## Ti2N (P42/mnm, no. 136), C_i migration, host N pushed off its site and replaced by C in the relaxed initial state
r²SCAN+rVV10 on rescaled r²SCAN geometries results
remark: not checked against measurements; the lowest interstitial has a host atom off its site, which may take a high barrier to reach; in the undisturbed crystal it would dissolve less, bind to vacancies much more strongly and perhaps move faster; reaching this path from the most stable site may cost more
migration barrier for diffusion along [001] (without zero-point energy): 0.83 eV
migration barrier for diffusion along [001] (with zero-point energy from r2SCAN): 0.81 eV

## hydrogen-free a-SiOC containing 9 at.% carbon (Si42C10O64 cell), one H2O molecule, at the migration bottleneck of one glass model, inside a ring with 9 Si and 9 O members, centred 2.36 Å from the nearest atom before gas insertion, tightest contact 1.71 Å from guest H to host O
r²SCAN on r²SCAN+rVV10 geometries results
remark: not checked against measurements; the glass is a bond-switching model; for the intact gas, which may also react with the glass
barrier to permeation (highest point of the easiest path through the glass, relative to the free gas): 0.18 eV
barrier to diffusion (highest point of the easiest path through the glass, relative to the lowest site): 0.85 eV

## perovskite CaZrO3, (110) film at +2% biaxial strain, space group Pnma, pseudocubic axes a ≤ b
DFT-LDA results
remark: not checked against measurements
lattice constant a: 3.945 Å
lattice constant b: 3.945 Å
lattice constant c: 4.033 Å
volume per formula unit: 62.69 Å³
mean bond angle at the anions that join octahedra: 144.3 degrees
largest deviation of a cell angle from 90°: 2.6 degrees

## isolated W adatom on 1 ML pseudomorphic Au/W(110)
r²SCAN+rVV10 results
remark: a lower site may have been missed; functionals disagree on its spin; the added element's arrangement is assumed
distance to the nearest Au atom (at the easiest hop's saddle): 2.61 Å
height above the clean surface's outermost atom (at the easiest hop's saddle): 2.13 Å
Bader charge (at the easiest hop's saddle): 0.52 e
magnitude of its Hirshfeld spin moment (at the easiest hop's saddle): 3.85 μB

## amorphous SiN:H network in which H makes up 20% of the atoms (Si44N62H26 cell), reaction Si-H + H2O → Si-OH + H2 of one molecule with one Si-H bond, evaluated at one typical 1.48 Å bond, with the attacked Si centre forming one Si–H bond (1.48 Å) and three Si–N bonds (1.73, 1.74, 1.81 Å), and the displaced H linked to 1 Si
r²SCAN+rVV10 results
remark: not checked against measurements; the glass is a bond-switching model
energy of the molecule beside the bond before it reacts (relative to the free gas and the empty glass): -0.69 eV

## quartz (SiO2) (P3221, no. 154), substitutional scandium impurity at the silicon site (Sc_Si), charge +1, spin 1, about C1 symmetry, nucleus: O with 2 Si at 1.62 Å, 5.2 Å from the atom with the most spin
DD-PBE0 on HSE06 geometries results
remark: a lower, rearranged state exists
isotropic ¹⁷O hyperfine coupling a: -3.48 MHz
axial ¹⁷O hyperfine coupling b (A∥ = a + 2b): -7.57 MHz
quadrupole coupling eQVzz/h of ¹⁷O: -5.13 MHz
net spin on the atom (in its Voronoi cell): 0.077 electrons

## cleavage of the In–P bond by HCl in water for the In(OH)2(H2O)-PH2 cluster model of InP, microsolvated by 3 additional H2O, c(preassociated etchant) = 1 mol/L, entering ligand first adds to the metal center
ωB97M-V/SMD//B3LYP-D4 results
remark: this method missed its lab check; includes the metal's uptake of water; the metal may hold too few waters
electronic energy of the reactant complex relative to the separated reactants: -120.7 kJ/mol
electronic energy of the first transition state relative to the separated reactants (In-Cl forms): -109.4 kJ/mol
electronic energy of the first intermediate relative to the separated reactants (with the bond whole and a new group other than water on the metal): -136.7 kJ/mol
electronic energy of the second transition state relative to the separated reactants (H transfer): -36.8 kJ/mol
electronic energy of the second intermediate relative to the separated reactants (with the bond whole and a new group other than water on the metal): -100.9 kJ/mol
electronic energy of the third transition state relative to the separated reactants (In-P breaks): -93.9 kJ/mol

## polar orthorhombic (Pca21) HfO2 with Ti on 6.25% of the cation sites, (111) film at 0% biaxial strain, one quasi-random Hf30Ti2O64 cell, single domain, axis 1 the long one and 3 along the polarization as counted from fluorite
r²SCAN+rVV10 results
remark: not checked against measurements
elastic constant C44: 96 GPa
elastic constant C55: 93 GPa
elastic constant C66: 138 GPa

## gaseous InMe2(CH2SiMe3)⁻, doublet, anion of: dimethyl(trimethylsilylmethyl)indium
ωB97X-D3(BJ) results
zero-point energy: 5.623 eV

## the gas-phase dissociative electron attachment e⁻ + SiOCl(OH) → SiOCl + OH⁻
ωB97M-V//ωB97X-D3(BJ) results
remark: not checked against measurements
thermochemical threshold energy at 0 K: 3.54 eV

## monoclinic HfO2 (P21/c, no. 14), substitutional tungsten impurity at the hafnium site (W_Hf), charge -1, spin 3/2, about C1 symmetry, nucleus: Hf with 7 O at 2.02 to 2.26 Å, 3.35 Å from the atom with the most spin
HSE results
net spin on the atom (in its Voronoi cell): 0.013 electrons
net s spin on the atom (in its PAW sphere): 0.001 electrons
net d spin on the atom (in its PAW sphere): 0.012 electrons

## polar Pca2₁ phase of Hf0.5Zr0.5O2 with 6.25 cat.% Ba and compensating vacancies on 3.12% of O sites, film orientation (001), biaxial strain +2%, alloy model: one Hf15Zr15Ba2O62 SQS, domain state: single, tensor axes: 1 = long axis, 3 = P direction from the fluorite reference
GGA-PBEsol results
remark: not checked against measurements
elastic constant C11: 218 GPa
elastic constant C22: 284 GPa
elastic constant C33: 294 GPa
elastic constant C23: 81 GPa
elastic constant C13: 62 GPa
elastic constant C12: 54 GPa

## wurtzite AlN with Si on 6.25% of the cation sites and compensating vacancies on 2.08% of the cation sites, stress-free, one quasi-random Al44Si3N48 cell, single domain
r²SCAN+rVV10 results
remark: not checked against measurements
piezoelectric constant e33: 1.51 C/m²
piezoelectric constant e31: -0.58 C/m²
piezoelectric constant e15: -0.32 C/m²
piezoelectric constant e31,f of a clamped film: -1.00 C/m²

## beta-Si3N4 (P63/m), Cr on Si's site, charge -2, spin 2, about Cs symmetry, nucleus: N with 2 Si at 1.64 Å and 1 Cr at 2.00 Å, 2.0 Å from the atom with the most spin, mean of 2 alike
HSE results
principal ¹⁴N hyperfine value (smallest in size): -0.78 MHz
principal ¹⁴N hyperfine value (middle in size): -1.23 MHz
principal ¹⁴N hyperfine value (largest in size): -1.79 MHz
core-polarization part of the isotropic ¹⁴N hyperfine coupling: -0.09 MHz

## gas-phase reaction Ni(EtCp)2 → NiH(EtCp) + cyclo[C(CHCH3)CHCHCHCH]
PBE0-D3(BJ) results
remark: not checked against measurements
reaction enthalpy at 298 K: 262.9 kJ/mol
reaction entropy at 298 K and 1 bar: 200 J/(mol K)

## gaseous SnMe3(OCH2CF3)⁺, doublet, cation of: trimethyl(2,2,2-trifluoroethoxo)tin
ωB97X-D3(BJ) results
Hirshfeld charge on the Sn atom: 0.68 e
least positive Hirshfeld charge on one methyl ligand: 0.04 e
most positive Hirshfeld charge on one methyl ligand: 0.27 e
Hirshfeld charge on the 2,2,2-trifluoroethoxo ligand: -0.05 e
Hirshfeld spin population on the Sn atom: 0.14
lowest Hirshfeld spin population on one methyl ligand: 0.03

## aqueous cleavage of the Si-Si bond of SiH2(OH)-SiH2PH2 (a cluster model of phosphorus-doped silicon) by HF2⁻, 3 additional explicit water molecules, 1 M etchant, associative mechanism
ωB97M-V/C-PCM//B3LYP-D4 results
remark: this method missed its lab check
Gibbs energy barrier at 25 °C (largest rise from the reactants or any minimum reached first): 63.3 kJ/mol
log10 of the Eyring rate per bond in s⁻¹ (25 °C, 1 mol/L of etchant): 1.7

## InGaZnO4 (amorphous), In atom (bonded to 5 O; to 6 O without the defect; 2.47 Å from the defect) at an O vacancy (charge 0; the missing O was bonded to 3 In and 1 Zn; nearest metals Zn at 1.6 Å, In at 1.6 Å, In at 2.3 Å, In at 2.5 Å and Ga at 3.6 Å)
r²SCAN results
remark: not checked against measurements; a learned potential made the glass; with the core hole its sign may differ
initial-state In 1s binding-energy shift (relative to its element's mean in the defect-free film): 0.21 eV
initial-state In 1s binding-energy shift (relative to the same atom without the defect): 0.34 eV

## PbZrO3 (Pbam), Ca on Zr's site, with the pure elements as reservoirs
rev-vdW-DF2 with HSE06 band edges results
remark: not checked against measurements
formation energy with Fermi level in mid gap: 2.76 eV
most stable charge with Fermi level in mid gap: -2 e

## one Ti atom on free-standing pristine monolayer 1H-MoS2, at 6% biaxial tension
r²SCAN+rVV10 results
remark: this method missed its lab check; may not be converged; the highest hop lies on one face, not in the crossing
energy relative to the free atom (at the transition state for passing through): -2.88 eV
energy relative to bulk Ti (at the transition state for passing through): 2.00 eV

## ZnEt2 adsorbed on a free monolayer of MoS2, with one top S in 16 missing, adsorbed without dissociation, 0.72/nm²
HSE06-D3//r²SCAN+rVV10 results
remark: not checked against measurements
adsorption energy (negative if bound): -0.85 eV

## C interstitial at the asymmetric Σ75 (3 -4 0)/(2 -11 10) grain boundary in fcc Cu (misorientation 52.2°), stability rank 24 (of 70 sites, from the most stable down) by ML interatomic potential, 1.04 solute atoms per nm² of area
RPBE results
remark: not checked against measurements
segregation energy from its most stable site in bulk Cu (negative if bound): -0.38 eV

## polar Pca2₁ phase of ZrO2 with 6.25 cat.% Sb and compensating vacancies on 1.56% of O sites, zero stress, one Zr30Sb2O63 SQS supercell, coherent switching, oxygen moving across the cation planes, Pbcm pathway
r²SCAN+rVV10 results
remark: this method missed its lab check; real films switch at far lower fields
intrinsic coercive field from the path's steepest slope (forward): 13.1 MV/cm
intrinsic coercive field from the path's steepest slope (backward): 13.6 MV/cm

## corundum (Al2O3), substitutional indium impurity at the aluminum site (In_Al)
r²SCAN results
Bader charge of the In atom (defect charge 0): 1.99 e
Bader charge of the In atom (defect charge -2): 0.86 e